{"compound": "AgZn2AlTe4", "space_group": "I-42m", "method": "r2SCAN+rVV10", "mean Ag Bader volume [Å³]": 24.7, "mean Zn Bader volume [Å³]": 17.0, "mean Al Bader volume [Å³]": 8.4, "mean Te Bader volume [Å³]": 41.6}
{"compound": "Fe2Ge", "space_group": "P-3m1", "method": "r2SCAN meta-GGA", "mean Bader effective charge Q_B of Fe [e]": 0.17, "mean Bader effective charge Q_B of Ge [e]": -0.34}
{"compound": "Y3Zr3TaN8", "space_group": "R-3m", "method": "r2SCAN meta-GGA", "DOS(E_F) [per eV per atom]": 0.16}
{"compound": "Mg2Cu7Al12", "space_group": "P-6", "method": "r2SCAN meta-GGA", "bulk modulus B [GPa]": 85}